DFT results

ωB97M(2) with measured sublimation enthalpies run on reaction Ir(C2H4)2(acac)(g) + 1.528 B2H6(g) → Ir(s) + 1/2 Hacac(g) + 11/6 CH3CHCH2(g) + CO(g) + 55/18 BH3(g), Hacac: acetylacetone (enol), acac: acetylacetonate (remark: the same calculation in ωB97M-V missed its lab check) finished: ΔrH(298 K) = 2.99 eV
PBEsol run on elemental ruthenium (Ru) (space group P6_3/mmc, hexagonal), randomly distributed substitutional F on Ru sites, 3.1 per 100 lattice sites (remark: many defects may have changed form on relaxing) finished: typical nearest-neighbour F–F separation = 2.74 Å, typical dNN(F→Ru) = 2.19 Å, typical nearest-neighbour Ru–Ru separation = 2.60 Å
r²SCAN run on amorphous gallium-zinc oxide (2:1 Ga:Zn), O atom (bonded to 1 Ga and 2 Zn at 1.82 to 1.94 Å), defect-free, quenched sample 5 (remark: such values missed their lab check; a learned potential made the glass) finished: ¹⁷O quadrupole coupling C_Q (eQV_zz/h) = 3.91 MHz, ηQ = 0.58
rev-vdW-DF2 run on subsurface interstitial C under the Mo(100) surface, 1.3 C atoms/nm², most stable site up to 2.15 Å deep finished: C z-coordinate relative to the top atoms of the clean slab (positive towards vacuum) = -2.77 Å, C–Mo nearest-neighbour distance = 2.01 Å, net Bader charge of C = -1.39 e
PBEsol ΔSCF on r2SCAN+rVV10 geometries run on clean anatase TiO2(101), N atom (bonded to 2 H and N, and to Ti of the surface) of intact adsorbed N2H4, coverage 0.86 per nm² (remark: not checked against measurements) finished: N 1s core-level shift (CLS) from the line of N with bonds to 2 H and to N in gas-phase N2H4 = 0.16 eV
PBEsol on HSE06 geometries run on α-quartz silicon(IV) oxide (space group P3_221, trigonal), (N_O + Hf_Si) complex, charge +1, spin 1, about C1 symmetry finished: combined contribution of all hafnium atoms to the net spin magnetisation = -0.02 electrons, combined contribution of all nitrogen atoms to the net spin magnetisation = 1.74 electrons, combined contribution of all oxygen atoms to the net spin magnetisation = 0.26 electrons, combined contribution of all silicon atoms to the net spin magnetisation = 0.02 electrons
transition-state theory on r2SCAN+rVV10 run on Mg/Mg(0001), single adatom at a B-type step (remark: this method missed its lab check on barriers; only a scale, as the barrier is under 3 kT) finished: Γ_hop per path for step descent at 250 °C = 1.1e+11 s⁻¹, Γ_hop per path for step descent at 400 °C = 2.2e+11 s⁻¹
PBEsol on r2SCAN geometries run on niobium subnitride (Nb2N) (space group P-31m, trigonal), Sn diffusing by the vacancy mechanism, on Nb's site, paired with a vacancy of Nb (remark: not checked against measurements; the host rearranges differently round the pair and the lone vacancy) finished: impurity–vacancy binding energy (positive if attractive) = 0.64 eV
r2SCAN+rVV10 run on a free-standing (201) film of 8 cation layers cut from antipolar orthorhombic (Pbca) HfO2, indexed on a 10.0 × 5.2 × 5.0 Å cell, with 3 H2O taken up on each face per 74 Å² cell (remark: not checked against measurements) finished: surface stress along the 5.21 Å cell edge (tensile positive) = -1.04 N/m, surface stress τ transverse to the 5.21 Å unit-cell edge (τ > 0 tensile) = 1.34 N/m, absolute value of the shear surface stress τxy with x parallel to the 5.21 Å lattice vector = 0.05 N/m
HSE06 on r2SCAN geometries run on amorphous In-Ga oxide (In:Ga = 1:5), O atom (bonded to 1 In and 3 Ga; 3.92 Å from the defect) at an O vacancy holding one H (charge -1; as H on metal; the missing O was bonded to 1 In and 2 Ga; nearest metals Ga at 1.7 Å, In at 1.9 Å, Ga at 2.1 Å, Ga at 3.1 Å and Ga at 3.6 Å) (remark: such values missed their lab check; a learned potential made the glass; metals trap two of the electrons, and in HSE06 such forms are almost never as stable as charge +1) finished: ¹⁷O quadrupole coupling C_Q (eQV_zz/h) = -2.42 MHz
r2SCAN on HSE06 geometries run on wurtzite GaN (space group P63mc), Ag on Ga's site, charge 0, spin 1, about Cs symmetry, nucleus: Ga with 4 N at 1.92 to 1.95 Å, 3.85 Å from the atom with the most spin, mean of 2 alike (remark: the isotropic part lacks core polarization; in a test radical the isotropic part was over 25% off the all-electron value) finished: A_iso(⁶⁹Ga) = -12.1 MHz, ⁶⁹Ga anisotropic hyperfine parameter b (A∥ = a + 2b) = 1.20 MHz
r2SCAN on r2SCAN+rVV10 geometries run on Sb-doped 2H-MoS2 (P63/mmc) with 1% of S sites substituted (3.7×10²⁰ cm⁻³), bulk layered crystal, periodic array of neutral dopants, at the undoped r2SCAN+rVV10 lattice, no spin-orbit coupling (remark: not checked against measurements) finished: dopant scattering strength for holes 0.31 eV from the band edge at scattering vector 0.46 Å⁻¹, as rms matrix element times cell volume = 63 eV Å³
PBEsol on r2SCAN geometries run on Mg on Ni's site in amorphous Ni60Nb40, mean over sites (remark: not checked against measurements; a learned potential made the glass; only 2 sites gave a value) finished: substitutional defect formation energy (bulk Mg and bulk Ni reservoirs) = 1.44 eV
HISS + transition-state theory with r2SCAN prefactors run on hydrogen interstitial defect in amorphous In-Ga-Zn oxide of metal composition In:Ga:Zn = 1:2:1, mean over sites (remark: a learned potential made the glass; not checked against measurements; leaves out hops that are too fast for the theory, which lowers the mean) finished: order of magnitude (log10) of the per-second rate at which the proton moves to another O by its lowest-barrier hop at 400 °C, charge state +1 = 6.9
DD-PBE0 on HSE06 geometries run on 2H-aluminium nitride, (Mg_Al + Mg_Al) complex, charge 0, spin 1, about Cs symmetry, nucleus: N with 3 Al at 1.91 Å and 1 Mg at 2.29 Å, 3.2 Å from the atom with the most spin finished: ¹⁴N isotropic hyperfine coupling constant = 8.10 MHz, axial part b of the ¹⁴N hyperfine interaction (A∥ = a_iso + 2b) = 15.5 MHz, ¹⁴N nuclear quadrupole coupling constant = 5.15 MHz, Voronoi atomic spin population ρ = 0.663 electrons
rev-vdW-DF2//r2SCAN+rVV10 run on clean (110) facet of GaSb, etch step *SbH2 + *SbH → *Sb + SbH3(g) (SbH3 forming from SbH2 and a neighbouring SbH; once the site has reacted with 3 HCl), 1.58 nm² cell (remark: not checked against measurements; the initial surface may have a lower form; the path doesn't form the gaseous product) finished: kinetic barrier = 1.22 eV